* F6 Pd1 Sn1 (R-3): HSE06 calculated E_g 4.20 eV
* CaNi2Si3 (C2/m): r2SCAN calculated E_g 0.00 eV
* Bi1 C2 O6 Sr1 (C2/c): HSE06 calculated E_g 0.00 eV
* Ca3 Mg1 S4 (P4/mmm): HSE06 calculated E_g 3.40 eV
* Mg2NiAu8 (Immm): r2SCAN calculated E_g 0.00 eV
* Se2 Sr3 Te1 (Immm): HSE06 calculated E_g 2.67 eV
* Ba2PbUO6 (Fm-3m): HSE06 calculated E_g 2.58 eV
* Ca1 F6 Li1 Ti1 (Cc): HSE06 calculated E_g 3.39 eV
* F7 K2 W1 (C2/c): r²SCAN+U calculated E_g 1.95 eV
* Ca1 Ce1 Fe1 N3 (P2_1/m): HSE06 calculated E_g 1.06 eV
* Cs1 Mn1 Te3 U1 (Cmcm): HSE06 calculated E_g 0.57 eV
* Cr2 Te3 (P-31c): HSE06 calculated E_g 0.00 eV
* Ca2 F8 Na1 Pu1 (I4/mmm): HSE06 calculated E_g 3.63 eV
* Rb2 Se2 (P-62m): HSE06 calculated E_g 1.87 eV
* Ga2 O7 Si1 Sr2 (P2_1): HSE06 calculated E_g 5.28 eV
* Al1 Cd1 O4 Rh1 (P4_122): HSE06 calculated E_g 3.44 eV
* Na2 O3 Re1 (P6_3/mcm): HSE06 calculated E_g 2.95 eV
* C13H11N3O5 (P21): HSE06 calculated E_g 3.27 eV
* As1 Ce1 O2 Ti1 (Cmcm): HSE06 calculated E_g 0.00 eV
* Ag2 Sc1 (I4/mmm): r2SCAN calculated E_g 0.00 eV
* Ni6 Se2 Si1 (I4mm): HSE06 calculated E_g 0.00 eV
* KAgZnCl5 (C2/c): r²SCAN+rVV10 calculated E_g 0.20 eV
* Co1 Cs5 O2 Te1 (P4/mmm): HSE06 calculated E_g 1.91 eV
* Ir3 Si7 (Im-3m): r2SCAN calculated E_g 0.52 eV